Calculated properties

As1 La1 O4 [I4_1/amd], -3% biaxial strain in the (001) plane, other dimensions held by r²SCAN (remark: doubtful: two programs disagree under PBEsol) -> energy relative to the unstrained cell 24.74 meV/atom
Al3 As2 B4 P5 [Imm2], +1.5% biaxial strain in the (010) plane by PET-OMAD-S+D3(BJ) (machine-learned potential) -> energy relative to the unstrained cell 5.545 meV/atom, mean in-plane stress, positive in tension 3.810 GPa
Sb2 Te3 [R-3c], +2% uniaxial strain along [1-100], other dimensions held by TM -> energy relative to the unstrained cell 1.005 meV/atom, uniaxial stress, positive in tension 0.535 GPa
Ag1 Ga1 Ti1 [P6_3/mmc], +1% biaxial strain in the (0001) plane by SevenNet-0 (machine-learned potential) -> energy relative to the unstrained cell 1.836 meV/atom, mean in-plane stress, positive in tension 1.714 GPa